Simulation summary

According to DFT (PBEsol), ZrNbFe₂Ir₂Ga₂ (P-4m2) has a net spin moment of 0.13 μB per atom.
At the DSH level, SrPtF₆ (Fm-3m) shows a calculated bandgap energy of 9.26 eV.
At the r2SCAN meta-GGA level, Hf₃GeN (Cmcm) (-0.8% biaxial strain in the (100) plane) shows a unit cell dimension a of 3.448 Å, a unit cell dimension b of 10.94 Å, a unit-cell edge length c of 8.422 Å, a density ρ of 13.01 g cm⁻³, an average nearest-neighbor distance of 2.332 Å and a d_min(N–first shell) of 2.196 Å.
According to SevenNet-l3i5 (machine-learned potential), CuNiCo₂O₄ (P2/m) has a lowest zone-center optical phonon frequency (negative if imaginary) of 104.2 cm^-1.
At the r2SCAN meta-GGA level, Cd₂PbS₃ (I4/mmm) (on the lattice of Cd2HgS3) shows an average nearest-neighbor distance of 2.682 Å and a ⟨d⟩ from the Pb site to its 6 NNs of 2.776 Å.
At the AM05 level, Sn₂Pb₃Si₃ (Amm2) (+0.75% biaxial strain in the (001) plane) (remark: doubtful: the k-mesh, or the interpolation on it, may be too coarse) shows a density of states within about 0.2 eV of the Fermi energy of 0.139 states/eV per atom.
According to r2SCAN meta-GGA, CaPt6B2 (P6/mmm) (at 4.5 GPa) has a volume per atom of 15.9 A^3/atom.
At the r2SCAN meta-GGA level, Ga4SiC4 (P63mc) shows a harmonic mean of the directional hole effective masses of 0.477 mₑ, a Voigt–Reuss–Hill shear modulus of 119.6 GPa, an E_Hill of 286.3 GPa, an elastic tensor component C11 of 366.8 GPa and an elastic tensor component C12 of 109.3 GPa.
According to PET-OMat-S (machine-learned potential), Ca2FeRu3Si2P2 (C2) has a volume per atom of 16.2 A^3/atom.
According to optB88-vdW, HgIn₄Sb₄Se (R3m) (remark: doubtful: it includes the strain energy of another functional's geometry) has a formation enthalpy of -0.14 eV per atom.
At the HSE06 hybrid DFT level, C₁₂H₃₆Br₂P₄Tc (I-42m) shows a largest atomic spin magnetic moment of 0.864 Bohr magnetons.
At the HSE06@PBE level, an atomically thin sheet of InGa₂TeSe₂ (+2% uniaxial strain in its plane, at right angles to a shortest lattice vector) shows a calculated bandgap energy of 1.76 eV.
At the HISS level, HfV₂SnS₈ (P2/m) shows a net spin moment of 0.17 μB per atom.
According to WC, Ba₃BiO (Pm-3m) (+2% biaxial strain in the (111) plane) has a volume per atom of 31.9 A^3/atom.
At the DFT (PBEsol) level, SrHOF (P6₃mc) (+4.5% shear strain between [1-100] and [11-20]) shows a calculated bandgap energy of 4.63 eV.
At the r2SCAN meta-GGA level, LuV₄Cu₃O₁₂ (Im-3) shows a density of states within about 0.4 eV of the Fermi energy of 0.340 states/eV per atom, a spin polarization around the Fermi energy of 98.65 % and a largest atomic spin magnetic moment of 0.920 Bohr magnetons.